Q³ α-cristobalite SiO2(101) surface (4.9 SiOH nm⁻²), band of the antisymmetric C-H stretch of CH3 bonded to N (the higher in wavenumber of 2 such; 3 modes per cell) at the reacting site after the step O-H* + HfCp(NMe2)3 → O-Hf(C5H5)(NMe2)2* + HNMe2, 1.6 nm² supercell
functional: r²SCAN+rVV10
remark: such values missed their lab check in r2SCAN+rVV10; the product may have lower forms
intensity-weighted mean harmonic frequency: 3099 cm^-1
Morse-corrected vibrational frequency: 2967 cm^-1
harmonic wavenumber after deuteration (H → D): 2292 cm^-1